Calculated properties

Q: What does rev-vdW-DF2 give for F adatom on Co(0001)?
A: The nearest surface Co distance from adsorbate F is 2.06 angstrom.

Q: What does PBE0-D3(BJ)//ωB97X-D3(BJ) give for gaseous CHBrI2 (name: bromodiiodomethane)?
A: The vertical ionization potential is 9.06 eV.

Q: What does r²SCAN+rVV10 give for CoCp2 adsorbed on a free monolayer of MoS2 (not dissociated, surface concentration 0.72E14 cm-2) (remark: the gap nearly closes, so it's sensitive to the cell and method)?
A: The closest-contact distance between adsorbate H and surface S atoms not bonded to each other is 2.81 angstrom, the largest change in d(Co–C) from the free to the adsorbed molecule is -0.064 angstrom and the largest C-C bond length change, adsorbed minus free molecule is 0.022 angstrom.

Q: What does r²SCAN molecular dynamics give for the recoil ejection of SiF from the surface of dimerized Si(100) (2×1) carrying 1.7 F atoms/nm² on former H sites of an adlayer of one H per dimer atom (single trajectory, recoil energy 8.683 eV, whole SiF group kicked along the outward surface normal, 3 Si–Si bonds to the surface, group's Si atom 1.51 Å below the topmost atom, 1.18 nm² cell, 0 K)?
A: The height gain of the SiF after 8.8 fs is 0.51 angstrom, the height gain of the SiF after 19.3 fs is 1.06 angstrom, the height gain of the SiF after 29.8 fs is 1.50 angstrom, the height gain of the SiF after 44.8 fs is 2.03 angstrom, the height gain of the SiF after 61.3 fs is 2.54 angstrom and the height gain of the SiF after 79.3 fs is 3.02 angstrom.

Q: What does r²SCAN+rVV10 on rescaled rev-vdW-DF2 geometries give for a δ-Ni2Si(100) slab with one atom of its terminating Ni plane replaced by O (lattice constants ordered b < a < c, oxygen displaced from the site upon relaxation) (remark: the same calculation in rev-vdW-DF2 missed its lab check on pure metals; the clean slab may be magnetic)?
A: The O-for-Ni replacement energy (reservoirs: gaseous H2O minus H2, ferromagnetic bulk Ni) is 0.36 eV.

Task: estimate the DFT-PBEsol result for the [1-10] asymmetric tilt boundary Σ9 (11 11 -1)/(-1-11) in fcc-Cu (remark: not checked against measurements).
Answer: separation work 2.69 J/m²

Task: estimate the DFT-HSE06 result for orthorhombic Pca2_1 HfO2 with Al and Ti on 12.5% and 6.25% of the cation sites and compensating V_O on 3.12% of the O sites (zero stress, single Hf26Al4Ti2O62 SQS, single domain, axis 1 ∥ long axis, axis 3 ∥ P (fluorite reference)) (remark: not checked against measurements; the polar phase is strongly distorted).
Answer: stiffness matrix element C44 70 GPa, stiffness matrix element C55 18 GPa and stiffness matrix element C66 75 GPa

Task: estimate the r²SCAN ΔSCF on r²SCAN+rVV10 geometries result for a surface Ir atom (bonded to 9 Ir, and to S of the adsorbate; 1.2 Å below the adsorbate-free surface's top heavy atom) beside intact adsorbed H2S on p(2×2)-O/Ir(111) (0.25 ML, fcc hollow) (surface coverage 0.98 nm⁻²).
Answer: Ir 4f7/2 core-level binding energy relative to EF (calibrated against one experimental peak) 60.52 eV, Ir 4f7/2 core-level shift with respect to the substrate line -0.29 eV, Ir 4f7/2 CLS in the initial-state approximation, relative to the substrate peak -0.45 eV and relaxation contribution to the Ir 4f7/2 chemical shift with respect to the substrate peak 0.16 eV

Q: What does ωB97X-D3(BJ) give for the reactant complex (RC) for the ligand-exchange reaction Rh(CH2CHCH2)(CO)2 + BH3 → RhH(CO)2 + BH2CH2CHCH2 in the gas phase (calculated as a singlet)?
A: The B-C bond distance (bond that forms during the reaction) is 3.52 angstrom and the Mayer bond index of the B-C bond that the reaction creates is 0.00.

Q: What does r²SCAN+rVV10 give for Ru at an interstitial site (Ru_i) in zinc-blende AlSb?
A: The shortest Ru–Al bond length, q = -2 is 2.40 angstrom.

Q: What does transition-state theory on r²SCAN+rVV10 give for the reaction CH3* → CH2* + H* (decomposition of an adsorbed fragment; the group's H moves to a surface C atom that is bonded to its site) at two bonded surface atoms (Si-CH3 and bare C) on 4H-polytype SiC(11-20) otherwise covered by H (1.07 nm² surface cell) (remark: this method missed its lab check on barriers)?
A: The log10 of k in 1/s for the activated step at a temperature of 1100 °C is 6.5, the log10 of k in 1/s for the activated step at a temperature of 1350 °C is 7.5 and the log10 of k in 1/s for the activated step at a temperature of 1600 °C is 8.3.

Task: estimate the CCSD(T)//ωB97X-D3(BJ) result for dissociative electron capture by gaseous MoO2Cl2 to give MoOCl2 + O⁻ (remark: not checked against measurements; some of this molecule's thresholds have a large triples correction).
Answer: Eth (thermochemical, 0 K) 4.78 eV